Computed values

Q: What does SevenNet-0+D3(BJ) (machine-learned potential) give for alpha-Ga2O3 in R-3c?
A: The formation energy is -1.94 eV/atom.
Measurements on Ga2O3 (C2/m) find a formation enthalpy of -1080 kJ/mol (298 K).

Q: What does revPBE give for cubic BaTiO3 in Pm-3m (remark: doubtful: it includes the strain energy of another functional's geometry)?
A: The formation energy is -2.88 eV/atom.
Experiment gives BaTiO3 (P4mm) a formation enthalpy of -1659.8 kJ/mol, or -3.4405 eV/atom (298 K).

Task: estimate the DFT (PBE) result for V<sub>2</sub>Ti<sub>2</sub>CN<sub>3</sub> in Pmm2, orthorhombic.
Answer: formation energy -1.18 eV/atom

Q: What does LAK give for HfZrO4 in Cmmm (remark: doubtful: it includes the strain energy of another functional's geometry)?
A: The formation energy is -3.85 eV/atom.

Task: estimate the PET-OMat-S (machine-learned potential) result for FePtPd in P3m1, trigonal (remark: not the ground state).
Answer: formation energy -0.13 eV/atom

Q: What does MACE-MPA-0 (machine-learned potential) give for orthorhombic MgSiN<sub>2</sub>?
A: The formation energy is -1.24 eV/atom.

Task: estimate the PET-MAD-S 1.6 (machine-learned potential) result for Ge3Si5 in Amm2.
Answer: formation energy 0.00 eV/atom

Q: What does DFT (LDA) give for InGa<sub>2</sub>AlP<sub>4</sub> in Cm, monoclinic (remark: doubtful: it includes the strain energy of another functional's geometry)?
A: The formation energy is -0.38 eV/atom.

Q: What does AM05 give for LuPb<sub>2</sub>AsO<sub>6</sub> in P4/mmm, tetragonal (remark: doubtful: it includes the strain energy of another functional's geometry)?
A: The formation energy is -1.64 eV/atom.

Q: What does DFT (PBE) give for MnTiAsSb in P3m1, trigonal?
A: The formation energy is -0.39 eV/atom.

Task: estimate the PBE+D3(BJ) result for Hf3Se2Te4 in P3m1.
Answer: formation energy -0.98 eV/atom

Task: estimate the DFT (PBE) result for ordered Ga<sub>0.5</sub>Sc<sub>0.5</sub>N in C2/m, monoclinic.
Answer: formation energy -1.11 eV/atom

Task: estimate the DFT (LDA) result for FeSb<sub>2</sub> in Pnnm, orthorhombic.
Answer: formation energy -0.16 eV/atom
Experiment gives FeSb2 (Pnnm) a formation enthalpy of -15.1 kJ/mol (298 K).

Q: What does DFT (PBE) give for TiWNi<sub>2</sub>Si<sub>4</sub> in P2/m, monoclinic?
A: The formation energy is -0.34 eV/atom.

Task: estimate the DFT (r2SCAN) result for CsRbGe<sub>2</sub>I<sub>6</sub> in Pm, monoclinic (remark: doubtful: it includes the strain energy of another functional's geometry).
Answer: formation energy -1.03 eV/atom

Task: estimate the PET-OMat-S (machine-learned potential) result for Sc4Os2InAl in Pmmm.
Answer: formation energy -0.51 eV/atom

Task: estimate the DFT (PBEsol) result for Sr<sub>3</sub>TeO<sub>6</sub> in R-3, rhombohedral.
Answer: formation energy -2.40 eV/atom

Task: estimate the DFT (r2SCAN) result for ordered AlAs<sub>0.5</sub>Sb<sub>0.5</sub> in P-4m2, tetragonal (remark: doubtful: it includes the strain energy of another functional's geometry).
Answer: formation energy -0.41 eV/atom

Q: What does DFT (PBEsol) give for Cd<sub>6</sub>ZnSTe<sub>6</sub> in Cm, monoclinic?
A: The formation energy is -0.40 eV/atom.

Task: estimate the rev-vdW-DF2 result for Ga<sub>2</sub>InB<sub>3</sub>P<sub>6</sub> in P3m1, trigonal.
Answer: formation energy 0.17 eV/atom

Q: What does DFT (LDA) give for Sr2RuSnO6 in P4/mmm?
A: The formation energy is -2.36 eV/atom.

Task: estimate the optB88-vdW result for ZrMoS<sub>4</sub> in Cm, monoclinic.
Answer: formation energy -1.24 eV/atom

Q: What does SevenNet-0+D3(BJ) (machine-learned potential) give for YScGaN<sub>3</sub> in P3m1, trigonal?
A: The formation energy is -1.33 eV/atom.

Task: estimate the DFT (PBE) result for InAlGaSb3 in Cm.
Answer: formation energy -0.13 eV/atom

Q: What does rSCAN give for Hf<sub>2</sub>SnGeO<sub>8</sub> in Cmm2, orthorhombic?
A: The formation energy is -2.84 eV/atom.

Q: What does MACE-MPA-0+D3(BJ) (machine-learned potential) give for Ba<sub>3</sub>ZrTi<sub>2</sub>O<sub>9</sub> in Cmmm, orthorhombic?
A: The formation energy is -3.35 eV/atom.

Q: What does DFT (PBEsol) give for Pb<sub>2</sub>NbSnO<sub>6</sub> in P4mm, tetragonal?
A: The formation energy is -1.79 eV/atom.

Task: estimate the DFT (PBE) result for Li<sub>2</sub>NbSbO<sub>6</sub> in R3, rhombohedral.
Answer: formation energy -1.94 eV/atom

Task: estimate the DFT (PBE) result for MgNiSe<sub>2</sub> in Cm, monoclinic.
Answer: formation energy -0.60 eV/atom

Task: estimate the DFT (PBEsol) result for GeSi<sub>2</sub>N<sub>4</sub> in P2<sub>1</sub>/m, monoclinic.
Answer: formation energy -0.86 eV/atom

Q: What does vdW-DF-cx give for Au4Ag5Sb3 in P3m1?
A: The formation energy is 0.06 eV/atom.

Task: estimate the MACE-MPA-0 (machine-learned potential) result for SrBiCuS<sub>3</sub> in Cmcm, orthorhombic.
Answer: formation energy -0.90 eV/atom